Computed values

compound, symmetry, system, method, remark, result
Ta5NbC4, #83, -, CHGNet 0.3.0 (machine-learned potential), without LO-TO splitting, highest-frequency Γ mode without LO–TO splitting 562 1/cm
Na2HgSiS2Se2, #42, -, r2SCAN, -, lattice parameter along the a axis 7.942 Å; lattice parameter b 8.149 Å; lattice constant c 13.00 Å; density ρ 3.922 g/cm^3; average nearest-neighbor distance 2.377 Å
Mg3HgTe4, P-43m, -, r2SCAN, -, density ρ 4.765 g/cm^3; average nearest-neighbor distance 2.802 Å; lattice parameter along the a axis 6.489 Å; mean bond length between the Te site and its 4 nearest neighbours 2.810 Å
Al6P3As2Sb, #25, -, r2SCAN, -, lowest Γ-point phonon frequency excluding acoustic modes (imaginary reported as negative) 61.37 1/cm; average κL at 300 K 35.10 W m-1 K-1; average lattice thermal conductivity of the isotopically pure crystal at 300 K 35.43 W m-1 K-1
Co2IrZn, #123, -, WC, -, "near-Fermi-level density of states (DOS, window half-width ≈ 0.2 eV) 1.622 states/eV per atom; average Fermi velocity 2.027 10⁵ m/s; DOS spin polarization near EF -69.45 %; maximum atom-resolved spin moment 1.740 μ_B"
Ag4OSe, P4mm, -, r2SCAN+D3(BJ), doubtful: it relaxed to a cell whose proportions differ from the given one's by over 8%; without LO-TO splitting, highest-frequency Γ mode without LO–TO splitting 408 1/cm
CdZn3O4, #115, -, r2SCAN+D4, -, average electron effective mass 0.13 mₑ
Ca2SnSe2S, #44, -, MACE-MPA-0 (machine-learned potential), -, formation energy per atom -1.49 eV/atom
CuAgHgGeS4, #82, -, MS2, -, calculated bandgap 0.18 eV
rocksalt SrO, #225, biaxially strained by -1.2% in the (110) plane, WC, -, strain energy 3.140 meV/atom; ⟨σ∥⟩ (tension positive) -2.378 GPa
SiSn, #187, biaxially strained by +1.6% in the (0001) plane, SOGGA11, -, strain energy 5.278 meV/atom; ⟨σ∥⟩ (tension positive) 2.028 GPa
Ta2MoZn, #123, -, SG4, -, "near-Fermi-level density of states (DOS, window half-width ≈ 0.2 eV) 0.384 states/eV per atom"